## Ta₅Mo₄Ni intermetallic (space group P4/mmm, No. 123), (1 0 1) surface plane, 9.4 Å film
vdW-DF2 results
electron work function: 3.32 eV

## SnPtGe (space group F-43m), (110) surface, 6.6 Å film
WC results
electron work function: 4.53 eV

## Y2ScZn (space group P4mm), (110) surface, 12.1 Å film
WC results
electron work function: 2.40 eV

## hafnium indium carbide (Hf₂InC) (space group R3m, No. 160), (112̄0) surface plane, 4.9 Å film
r²SCAN results
electron work function: 3.65 eV